First-principles data

compound; symmetry; case; lab value; method; theoretical band gap Eg [eV]
WSi (001); #129; 11.2 Å film; -; HSE06; 0.0
ScHfIr2; P4/mmm; (110) surface, 11.0 Å film; -; r2SCAN; 0.0
NbIr3; #166; -; -; r2SCAN; 0.0
SrMgPdAg; R3m; (11-20) surface, 9.2 Å film; -; PBEsol; 0.0
TaW3Mo4 (010); #71; 11.2 Å film; -; HISS; 0.0
Sn4GeTe5; #79; -; -; HSEsol; 0.7
NbMoN; #129; -; -; HSE06; 0.0
L10 VRh (110); -; 15.3 Å film; -; PBEsol; 0.0
Ag3BiO4; P-43n; -; -; vdW-DF3-opt2; 0.0
MoPt3; #47; -; -; HSE06; 0.0
LaRhSi2; #63; -; band gap = 0 eV (oC16 (CeNiSi2 type), a metal, no gap); HSE12s+SOC; 0.0
PtSSe; Pm; sheet, 1 layer; -; HSE06+D3; 2.1
Ba2Ir3O8 (110); #12; 16.7 Å film; -; HSE06; 0.0
SrPdSi3; #107; -; -; r2SCAN+SOC; 0.0
InGaBP3 (010); #8; 5.5 Å film; -; HSE06; 1.0
LaGaN2; #152; -; -; PBEsol; 2.6
Rb2K2BeAs2; #166; -; -; HSE06; 1.4
RhAsP (001); #14; 5.5 Å film; -; HSE06; 0.0
MgZnGe4O10; #5; -; -; N12; 2.5
CuNiO2 (100); #12; 4.8 Å film; CuNiO2 (phase not stated): band gap = 2.4 eV (sol-gel film on p-Si); LDA; 0.0
Au3CuIn; -; (100)-oriented film, about 8 Å thick (on the ordered crystal's own axes), with Sn for the outermost In; -; HSE06; 0.0
Pt2Cu; #63; -; -; rev-vdW-DF2; 0.0
Nb6Mo5Ru (001); #71; 6.8 Å film; -; HSE06; 0.0
Cs2SrZn2Se4 (010); #12; 6.3 Å film; -; HSE06; 1.4